Simulation summary

Q: What does PET-OMat-S (machine-learned potential) give for ordered Hg₀.₇₅Zn₀.₂₅S (space group Amm2) (under an applied pressure of 2 GPa)?
A: The mean atomic volume is 24.3 Å³/atom.

Task: estimate the DFT-HSE06 result for HfAlC₂ (space group P4/mmm) (uniaxial strain ∥ [001]: +1.2%).
Answer: computed energy gap 0.00 eV